Calculated properties

1. GaSe, sheet: PBEsol electron affinity (EA) 3.7 eV
2. In$_{2}$Ga$_{2}$Se$_{3}$Te, sheet, in-plane strain: +3%, biaxial: PBEsol (remark: doubtful) electron affinity (EA) 4.5 eV
3. GeSb$_{2}$S$_{2}$Te$_{2}$, sheet: r2SCAN (remark: doubtful) electron affinity (EA) 5.5 eV
4. HfTiN$_{2}$Cl$_{2}$, sheet, fixed HfZrN$_{2}$Cl$_{2}$ cell: PBE (remark: doubtful) electron affinity (EA) 5.6 eV